Calculated properties

Within GGA-PBEsol, a (101) slab of Ti-Ir-Au compound Ti4IrAu in P4/mmm, #123 (11.6 Å film) is found to have a surface energy of 2.31 J/m².
Within r²SCAN, HfZrAsP in P63mc, #186 is found to have a density of states within about 0.4 eV of the Fermi level of 0.266 states/eV per atom.
A (001) slab of Mg-Rh compound Mg2Rh in Cmcm, #63 (13.4 Å film) was studied in GGA-PBEsol, where its computed band gap equals 0.00 eV.
Within r2SCAN+rVV10, a Pb dopant on a Si site in high-pressure clinoenstatite (magnesium metasilicate) in C2/c, #15 (1 in 8) (remark: doubtful: it includes the strain energy of another functional's geometry) is found to have a substitution energy of 7.69 eV.
Within GGA-PBEsol, a neutral Mn-on-Br antisite in K4MnBr6 in R-3c (44-atom cell) is found to have a net spin moment of the cell of 24 μB and a largest spin moment on one atom of 4.451 μB.
Within MACE-MPA-0 (machine-learned potential), Ba3P2O2Se6 in P-3m1 is found to have an elastic constant C11 of 28.41 GPa, an elastic constant C12 of 27.96 GPa, an elastic constant C13 of 22.66 GPa, an elastic constant C33 of 72.22 GPa and an elastic constant C44 of 11.89 GPa.
Within AM05, a neutral Pt vacancy (next to 8 Pt and 4 Y) in YHfPt6 in P4/mmm (32-atom cell) is found to have a density of states within about 0.4 eV of the Fermi level of 0.490 states/eV per atom.
Within HSE, a W dopant on an Ag site in silver tetracyanoborate (AgBC4N4) in P-43m, #215 (1 in 4) (remark: doubtful: the run may have ended in a false, metastable or unconverged electronic or spin state) is found to have a computed gap between filled and empty levels of 0.239 eV.
Within HSEsol, Rh substituting for V in alpha-V2O5 in Pmmn (1 in 8) is found to have a computed widest gap near the Fermi level of 2.783 eV, a computed gap between filled and empty levels of 2.783 eV, a net spin moment of the cell of 2 μB and a largest spin moment on one atom of 0.926 μB. In the lab, undoped V2O5 (Pmmn) shows a band gap of 2.23 eV.
Within DSH, a neutral O monovacancy (next to 1 Hf and 2 Sn) in HfSnO4 (hafnium tin oxide) in P-421m, #113 (24-atom cell) is found to have a computed widest gap near the Fermi level of 3.228 eV and a computed gap between filled and empty levels of 3.228 eV.
A neutral Cd monovacancy (site 1 of 2) in CdZn2O3 (cadmium zinc oxide) in Pm, #6 (24-atom cell) was studied in HSE, where its computed widest gap near the Fermi level equals 0.946 eV, its computed gap between filled and empty levels equals 0.419 eV, its net spin moment of the cell equals 2 μB and its largest spin moment on one atom equals 0.552 μB.
Zr substituting for Hf in Hf2GaN in R-3m (1 in 14) was studied in HISS, where its density of states within about 0.4 eV of the Fermi level equals 0.282 states/eV per atom.
HfTi2SiC4 in P3m1, #156 was studied in r²SCAN, where its energy of formation equals -0.34 eV per atom.
Within r²SCAN, In2PAs(010) surface in Cm, #8 (6.3 Å film) is found to have a computed band gap of 0.83 eV.
Within HSE06+D3(BJ), a sheet of Ni5AlSe2 in I4/mmm (1 layer) is found to have a density of states within about 0.2 eV of the Fermi level of 0.261 states/eV per atom.
Fr3K2AgP2 (francium potassium silver phosphide) in R-3m, #166 was studied in GGA-PBEsol, where its elastic Debye temperature equals 128.7 K.